Formula; System; Method; Remark; Result
amorphous In-Ga-Zn oxide (In:Ga:Zn = 4:2:3); "O atom (bonded to 1 In, 1 Ga and 1 Zn; 2.80 Å from the defect) at an O vacancy holding one H (charge +1; as H on metal; the missing O was bonded to 2 In and 2 Ga; nearest metals Ga at 1.8 Å, Ga at 2.1 Å, In at 2.5 Å, In at 2.5 Å and Zn at 3.2 Å)"; LAK on r2SCAN geometries; "such values missed their lab check; a learned potential made the glass"; ¹⁷O NMR quadrupolar coupling parameter C_Q 4.76 MHz
In-Ga-Zn oxide (amorphous, 1:1:2 metal atomic ratio); O atom (bonded to 1 In, 1 Ga and 1 Zn at 1.82 to 2.11 Å), quenched, defect-free, sample ID 4; r2SCAN meta-GGA; "such values missed their lab check; a learned potential made the glass"; "¹⁷O NMR quadrupolar coupling parameter C_Q 5.03 MHz; EFG asymmetry parameter η 0.26"
In-Ga-Zn oxide (amorphous, 3:1:1 metal atomic ratio); O atom (bonded to 2 In, 1 Ga and 1 Zn at 1.92 to 2.21 Å), quenched, defect-free, sample ID 2; HSE06 on r2SCAN geometries; "such values missed their lab check; a learned potential made the glass"; ¹⁷O NMR quadrupolar coupling parameter C_Q -2.42 MHz
reduced-density amorphous InGaZnO4 (ρ = 4.75 g cm⁻³); "O atom (bonded to 2 In and 1 Ga; 2.84 Å from the defect) at an O vacancy holding one H (charge -1; as H on metal; the missing O was bonded to 2 Ga and 1 Zn; nearest metals Zn at 1.7 Å, Ga at 1.7 Å, Ga at 2.9 Å, Ga at 3.5 Å and In at 3.8 Å)"; r2SCAN meta-GGA; "such values missed their lab check; a learned potential made the glass; metals trap two of the electrons, and in HSE06 such forms are almost never as stable as charge +1"; "¹⁷O NMR quadrupolar coupling parameter C_Q 5.52 MHz; EFG asymmetry parameter η 0.39"